| Crystal | Space group | Case | Functional | Calculated occupied-unoccupied gap [eV] |
|---|---|---|---|---|
| M'-YTaO4 | - | Mn_Ta, site fraction 1/4 | DFT-PBEsol | 0.463 |
| Ge | P-3m1, #164 | - | optB86b-vdW+SOC | 0.000 |